First-principles data

gas-phase reaction Zr(OMe)3(OiPr) → ZrH(OMe)3 + Me2CO | CCSD(T)//PBE0-D3(BJ) (remark: not checked against measurements) | heat of reaction at 298 K (ΔH, negative if exothermic): 220.5 kJ/mol
an N vacancy near the interface of Si3N4 on the polar faces of GaN, 6.0 Å into the GaN from interface 2, the N face, (000-1), of GaN against Si3N4, at a site bonded to 4 Ga | HSE06 (remark: one site in one model; this method missed its lab check) | U_eff = E(q+1) + E(q−1) − 2E(q) at q = +2: -0.05 eV | U_eff = E(q+1) + E(q−1) − 2E(q) at q = +1: 2.68 eV | U_eff = E(q+1) + E(q−1) − 2E(q) at q = 0: 0.08 eV
single Co atom on Se-deficient freestanding monolayer 1T-HfSe2, one Se atom removed from the top surface, at the saddle point for penetration through the sheet | r2SCAN+rVV10 (remark: the spin state depends on the k-mesh) | Hirshfeld spin moment of Co: 1.79 μB | total spin moment of the cell: 1 μB
YPdGe in Imm2, r2SCAN structure, axes a < c < b | r2SCAN + Boltzmann transport with a constant mean free path (remark: this method missed its lab check; so anisotropic that a polycrystal's value can lie far from the mean) | n_H(295 K) from the magnitude of the mean Hall coefficient: 1.26 ×10²² cm⁻³ | Hall mobility at 295 K normalized to a 1 nm mean free path: 1.89 cm²/Vs